Si(100)-(2×1), with one OH and one H on each dimer, and every OH on the same side of the row, C atom (in C11H24N3Zr; bonded to 3 H and N; C-N 1.47 Å; one of 4 alike) of reacted ZrCp(NMe2)3 (turned into C11H24N3Zr (with H from the slab, on O)), coverage 0.85 per nm² by r²SCAN on r²SCAN+rVV10 geometries (remark: other products may be lower) -> Q$_{Bader}$ of C (ground state) 0.31 e, net Bader charge of the core-ionized carbon atom, core-hole charge included -0.78 e, core-hole-induced increase in the adsorbate's Bader electron count (overestimates CT) 0.09, range (max − min) of C 1s shifts over like atoms in the initial-state approximation 0.30 eV
Ga-Zn-O in the amorphous phase (Ga:Zn at. ratio 1:5), Zn atom (neighbours O at 1.98, 2.02, 2.07 and 2.11 Å; H at 1.78 Å; nearest metal Zn at 2.94 Å; 1.78 Å from the defect) at interstitial H (charge 0; as H on metal; nearest metals Zn at 1.7 Å, Zn at 1.8 Å, Zn at 3.1 Å, Zn at 3.3 Å and Ga at 3.3 Å) by HSE06 on r²SCAN geometries (remark: a learned potential made the glass; the structure isn't a minimum in HSE06; this form is never the stable one in HSE06) -> spin-up minus spin-down s-electron count in the atomic PAW sphere -0.016 electrons, p component of the local spin magnetization in the PAW sphere -0.011 electrons, d spin density integrated over the atom's PAW sphere 0.069 electrons
La on Al's site in a stack of amorphous Al2O3 between Mo(110) electrodes, 8.5 Å from the electrode's outer plane at interface 1, in the amorphous Al2O3, at a site bonded to 4 O, 8.9×10¹³ per cm² by r²SCAN (remark: one site in one model) -> ΔN$_{Bader}$ of the electrode due to the defect (positive for electrons gained) 0.16, Bader charge on La 2.22 e, length of the shortest bond formed by the La atom, with O 2.25 Å
(31-42) twin interface in hcp Os by PBEsol + Landauer transport (remark: the same calculation in r2SCAN missed its lab check) -> area-specific resistance 1.35 fΩ m², electron reflection coefficient R (mean) 63.0 %, Landauer G/A 0.4656 ×10¹⁵ S/m²
In$_{2}$O$_{3}$ with an amorphous structure, reaction In-O + HF → In-F + H-O of one molecule with one In-O bond, attack on the In of one InO5 unit, at a 2.05 Å bond selected for a low-lying product, leaving O shared by 3 In at 100° and 141° to that bond by rev-vdW-DF2 on r²SCAN+rVV10 geometries (remark: the same calculation in r2SCAN+rVV10 missed its lab check on reaction energies; a learned potential made the glass; other bonds change too; the search is unsure in glasses with a metal; the molecule falls apart with no barrier; the attacked bond doesn't fully break) -> overall reaction energy from the free gas molecule and guest-free glass to the product (negative if downhill) -1.06 eV
bare Cu(111), one impact of a neutral 15 eV Ar atom, incident along the normal, on a line that passes 0.71 Å from Cu at the top and 1.90 Å from Cu at the top, slab at 0 K, depths below the host's highest atom, negative above it by r²SCAN molecular dynamics (remark: one trajectory, not a mean) -> E$_{kin}$ of the slab at 1.3 fs 0.00 eV, E$_{kin}$ of the slab at 8.9 fs 0.00 eV, E$_{kin}$ of the slab at 16.6 fs 0.00 eV, E$_{kin}$ of the slab at 24.4 fs 0.01 eV, E$_{kin}$ of the slab at 33.1 fs 0.80 eV, E$_{kin}$ of the slab at 35.2 fs 1.94 eV
In-Ga-O in the amorphous phase (In:Ga at. ratio 1:2), Ga atom (bonded to 4 O; 3.84 Å from the defect) at an O vacancy holding one H (charge -1; as H on metal; the missing O was bonded to 4 In; nearest metals In at 2.0 Å, In at 2.1 Å, In at 2.2 Å, In at 2.8 Å and Ga at 3.3 Å) by LAK on r²SCAN geometries (remark: such values missed their lab check; a learned potential made the glass; metals trap two of the electrons, and in HSE06 such forms are almost never as stable as charge +1) -> nuclear quadrupole coupling constant C_Q of ⁷¹Ga 18.3 MHz
anatase-type TiO$_{2}$ with Ge occupying 7 of the Ti sites in 8 formula units, single quasirandom supercell with P-42m symmetry at zero stress, a ≤ b along the ideal anatase axes by PBEsol on r²SCAN+rVV10 geometries (remark: not checked against measurements) -> average Born effective charge of Ge along the a axis 4.33 e, ⟨Z*$_{bb}$⟩ of Ge 4.33 e, average dynamical effective charge of germanium in the c direction 4.08 e, average Born effective charge of Ti along the a axis 5.06 e, ⟨Z*$_{bb}$⟩ of Ti 5.06 e, average dynamical effective charge of titanium in the c direction 4.47 e
Si$_{3}$N$_{4}$ on the polar planes of Al$_{0.25}$Ga$_{0.75}$N, N atom (bonded to 1 H at 1.02 Å and 3 Si at 1.79 to 1.91 Å; 3.4 Å from the defect's centre; 3.2 Å into the amorphous Si3N4 from the interface at the metal face (0001) of Al0.25Ga0.75N) at an N vacancy (charge 0; spin moment 1 μB; 3.4 Å into the amorphous Si3N4 from the interface at the metal face (0001) of Al0.25Ga0.75N) in a stack by r²SCAN ΔSCF on HSE06 geometries (remark: atoms' shifts narrowly missed their lab check; one small model of the interface; the mean of any spin-split line) -> ΔBE (N 1s, same atom, with defect minus without) 2.14 eV
non-crystalline Si$_{3}$N$_{4}$ with 4.3 surface NH$_{2}$ and 4.3 surface NH per square nanometer, reaction NH2* + iPrOH → OiPr* + NH3 (iPrOH = isopropanol), lateral cell area 1.16 nm², under 10 Pa of gas by transition-state theory on rev-vdW-DF2//r²SCAN+rVV10 (remark: this method missed its lab check on sticking probabilities; its edge-sharing tetrahedra may be unusually reactive; one patch of a glass that a learned potential made; the slab has a lower form; with estimated vibrations) -> log10(net TOF / s⁻¹) at 150 °C, without competing reactions -8.5, log10(net TOF / s⁻¹) at 250 °C, without competing reactions -7.1, log10(net TOF / s⁻¹) at 350 °C, without competing reactions -6.1, log10(net TOF / s⁻¹) at 450 °C, without competing reactions -5.3
(Sr, Zr)-codoped w-GaN with Sr on 4.17% and Zr on 4.17% of cation sites, zero stress, one Ga$_{44}$Sr$_{2}$Zr$_{2}$N$_{48}$ special quasirandom structure (SQS) by r²SCAN+rVV10 (remark: this method missed its lab check) -> high-frequency dielectric constant perpendicular to the c axis 5.62, extraordinary component of the high-frequency dielectric tensor, E ∥ c 5.80
polar o-HfO$_{2}$ with 3.12% of the cations replaced by Ca and 1.56% of the O sites left vacant as compensation, Hf$_{31}$CaO$_{63}$ SQS (one configuration), (111) film strained biaxially by 0%, collective polarization reversal, anions crossing the cation planes, Pbcm-mediated by r²SCAN+rVV10 -> V$_{TS}$ per cation 32.69 Å^3, theoretical band gap (at the transition state) 3.88 eV
perovskite CaTiO3 with 1 Mg for Ti and 1 O vacancy in 8 formula units, lowest arrangement found, stress-free, space group P1, pseudocubic axes a ≤ b ≤ c, single domain at 0 K and fixed strain by r²SCAN+rVV10 with PBEsol's Born charges and ε∞ (remark: this method missed its lab check; seems to include a switch that may be irreversible; the cell is polar, so this may be a frozen ferroelectric's response; r2SCAN+rVV10 overestimates undoped CaTiO3's permittivity) -> dielectric constant along c between fields of ±1 MV/cm 115, induced polarization at 1 MV/cm in the stiffer direction along the c axis 7.03 μC/cm2, stored energy density U for a 1 MV/cm field in the less polarizable sense of the c axis 3.19 J/cm³, change in c-axis polarization on applying 1 MV/cm along c with the softer polarity 13.22 μC/cm2, W$_{st}$ at 1 MV/cm (field along the softer of ±c) 5.68 J/cm³
gas-phase reaction Ti(iBu)(NMe2)3 → TiH(NMe2)3 + Me2C=CH2 by ωB97M(2)//PBE0-D3(BJ) (remark: not checked against measurements) -> enthalpy of activation at 298 K (one step) 135.9 kJ/mol
OH⁻ attack on the germanium model cluster GeH(GeH$_{3}$)$_{2}$-H in water with cleavage of the Ge–H bond, direct reaction in 1 M etchant without forming an adduct, 6 extra explicit solvent waters by B3LYP-D4/C-PCM (remark: this method missed its lab check; ωB97M-V's barriers for Ge and SiGe are far above those from measured etch rates) -> free-energy increase ΔG at 25 °C between the two states identified by ωB97M-V as setting the barrier 119.5 kJ/mol
Rh(CO)(NH$_{3}$) → Rh(CO) + NH$_{3}$ (gas phase) by B2GP-PLYP-D3(BJ)//ωB97X-D3(BJ) (remark: not checked against measurements) -> D_0 1.44 eV
the second transition state in the aqueous cleavage of the Si-O bond of SiF3-OSiH3 (a cluster model of SiO2) by HF with H3PO4, 3 further explicit waters, etchant at 1 mol/L, its parts already together, associative path; at this point: Si-O forms by ωB97M-V/SMD//B3LYP-D4 -> Si(central)–O(leaving) Wiberg index 0.61, IAO partial charge of the central Si 2.03 e, leaving O atom charge (IAO) -0.98 e, Wiberg bond order (WBO) of the forming silicon–oxygen bond 0.07
fluorine substituting for oxygen in amorphous indium gallium zinc oxide (In:Ga:Zn = 2:3:1), O site, d(In–O) = 2.05, 2.08, 2.11 Å in the defect-free cell by DD-PBE0 (remark: a learned potential made the glass; not checked against measurements; one site in one model; the ion has left its site, so it's more like an interstitial near a neutral vacancy) -> (-1/+1) charge transition level below the CBM -0.48 eV
elementary step CCCCC* → CCC* + C2* on Al-terminated γ-phase TiAl(110) by rev-vdW-DF2 (remark: the saddle has no imaginary mode on a rigid slab; the barrier may be too low, as DFT didn't follow the whole path) -> length of the breaking C-C bond at the TS 2.56 Å, transition-state net Bader charge of the adsorbate -5.87 e, ZPE correction to E$_{a}$,fwd -0.05 eV
Co (0001), bare, reaction WCl5 → WCl4* + Cl*, 0.84 nm² supercell by optB88-vdW//r²SCAN+rVV10 (remark: r2SCAN+rVV10 missed its lab check on barriers; its electronic state is in doubt) -> activation barrier from the adsorbed state 0.11 eV
Ir(111), with a quarter layer of O in fcc hollows (2×2), C atom (in C4H10Al; bonded to 2 H, C and Al) of reacted AlEt3 (split into C4H10Al (on Ir and O) and C2H5 (on O)), coverage 0.98 per nm² by r²SCAN+rVV10 (remark: other products may be lower) -> d(C–H) 1.10 Å, C-C bond distance 1.53 Å, d(C–Al) 1.96 Å, vertical distance above the highest heavy atom of the adsorbate-free surface 2.5 Å
reaction NiCl2* + SiI3* → NiCl* + SiClI3* on Ni-terminated δ-Ni2Si(100) (axes b < a < c) by harmonic transition-state theory on RPBE//rev-vdW-DF2 (remark: the path may rise further; only an estimate, as no saddle converged; further bonds break past the saddle) -> log10 of the forward rate constant in s⁻¹ at 200 °C, per site at unit coverages -0.7, log10 of the forward rate constant in s⁻¹ at 300 °C, per site at unit coverages 1.8, log10 of the forward rate constant in s⁻¹ at 400 °C, per site at unit coverages 3.5, common logarithm of the rate constant of the back reaction in s⁻¹ per site, at 300 °C and unit coverages 12.1
Hf$_{2}$Si$_{2}$O$_{5}$N$_{2}$ with an amorphous structure, reaction Si-N + HF → Si-F + H-N of one molecule with one Si-N bond, at one 1.71 Å bond picked for a low transition state, with the attacked Si bonded to 1 O and 3 N, and the leaving N to 1 Si and 2 Hf at angles of 122° and 130° to the bond by r²SCAN+rVV10 (remark: a learned potential made the glass; the molecule splits at another bond first; the attacked bond doesn't fully break) -> zero-point vibrational energy correction to the reaction energy (isolated molecule and bare glass as reactants) 0.12 eV
rutile TiO2 with 2 In for Ti and 1 Mo for Ti in 8 formula units, lowest arrangement found, stress-free, space group Imm2, the ideal rutile cell's axes a ≤ b by r²SCAN+rVV10 (remark: this method missed its lab check; the cell is polar, so this may be a frozen ferroelectric's response; undoped rutile TiO2 comes out much too soft) -> frequency of the a-polarised soft phonon 84 cm⁻¹, b-axis soft-mode frequency 84 cm⁻¹, soft phonon frequency for polarization along c 78 cm⁻¹, proportion of the ionic dielectric response along a arising from the soft phonon 0.38, soft-mode share of the b-axis lattice permittivity 0.38, fractional soft-mode contribution to ε$_{ion}$ along c 0.25